DFT results

DFT (r2SCAN) run on YIrCu [Imma, No. 74] finished: Y-site Vzz = -1.33 ×10²¹ V/m², electric field gradient asymmetry η at the yttrium nucleus = 0.70, Cu-site Vzz = -5.49 ×10²¹ V/m², electric field gradient asymmetry η at the copper nucleus = 0.66, magnitude of the Cu quadrupole coupling constant = 29.2 MHz, max. NQR freq. (Cu) = 15.6 MHz
DFT (r2SCAN) run on AuSb [Fm-3m, No. 225] finished: ΔEf = -0.02 eV atom⁻¹
hybrid DFT (HSE06) run on CsSrMn₂Cl₈ [P-3, No. 147] finished: maximum absolute site-projected moment within Mn spheres = 4.03 μB
r2SCAN+rVV10 run on Ba₂P₇I [P2₁/m, No. 11] finished: hole effective mass along [010] = 0.28 m0, hole effective mass at 11 degrees from the crystallographic a direction = 5.9 m0, hole effective mass mh* at 11° from the (001) normal = 22 m0
DFT (r2SCAN) run on NaCeS₂ [R-3m, No. 166] finished: d(log moment)/d(log volume) = 0.06, bulk modulus of elasticity = 40.5 GPa
DFT (r2SCAN) run on Rb2NaCo(CN)6 [P21/c] finished: E_hull = 46 meV per atom, atomisation energy per atom = 5.34 eV atom⁻¹, crystal density = 2.36 g/cm3
r2SCAN + SOC run on CsBiCr₂O₈ [P-3, No. 147] finished: magnitude of the valence-band spin splitting = 0.00 meV, k-linear spin-splitting coefficient of the valence band = 0.00 eV Å, magnitude of the conduction-band spin splitting = 0.00 meV, CB spin-splitting coefficient α = 0.00 eV Å
DFT (r2SCAN) run on CaCuO₂ [P2₁/m, No. 11] finished: electron mass parallel to the b-axis = 0.94 m0, conduction-band effective mass at 10° from [101] = 5.2 m0, conduction-band effective mass at 26° from [10−1] = 14 m0
hybrid DFT (HSE06) run on AgAtCl₂ [C2/m, No. 12] finished: calculated E_gap = 1.38 eV
DFT (r2SCAN) run on YNi₂Ga₃ [Cmcm, No. 63] finished: unscreened Drude plasma energy = 3.82 eV, minimum unscreened plasma energy over polarizations = 3.25 eV, position of the lowest plasmon resonance = 14.73 eV, solar absorptance of an opaque sample = 45 %, T_vis of a 10 nm film = 28 %, spectral width of the hyperbolic regime = 0.00 eV
DFT (r2SCAN) run on CaLa₂Mg₆ [P6/mmm, No. 191] finished: Fermi-level DOS projected onto Ca 3d orbitals (per eV per Ca atom) = 0.70, Fermi-level DOS projected onto La 5d orbitals (per eV per La atom) = 1.38, Fermi-level DOS projected onto La 4f orbitals (per eV per La atom) = 0.13
DFT (r2SCAN) run on Sc3AlO [Pm-3m] finished: nearest-neighbour Sc–O distance = 2.19 Å, nearest-neighbour Sc–Al distance = 3.09 Å
DFT (r2SCAN) run on BaNiIr2 [R3m] finished: shear modulus G = 36.8 GPa, elastic modulus (E) = 98.5 GPa, Poisson ratio = 0.34, crystal density = 10.7 g/cm3, bulk modulus of elasticity = 92.5 GPa, A^U = 8.2
r2SCAN+rVV10 run on Ca₄Mg[B₄O₆(OH)₆](CO₃)₂ [C2/m, No. 12] finished: H 1s electron count per atom (filled states) = 0.4, occupied H 1s band center relative to the valence band maximum = -6.43 eV, B 2p electron count per atom (filled states) = 1.0, occupied B 2p band center relative to the valence band maximum = -5.32 eV, C 2p electron count per atom (filled states) = 1.3, occupied C 2p band center relative to the valence band maximum = -5.69 eV
DFT (r2SCAN) run on Sr₂IrAuN [P4/mmm, No. 123] finished: real relative permittivity (n² − k²) at 633 nm = -2.0, imaginary part of the dielectric constant at a wavelength of 633 nm = 14
DFT (r2SCAN) run on BaMnPoO₆ [P312, No. 149] finished: mean Ba Bader volume = 26.0 Å3, mean Mn Bader volume = 6.7 Å3, mean Po Bader volume = 12.3 Å3, mean O Bader volume = 15.6 Å3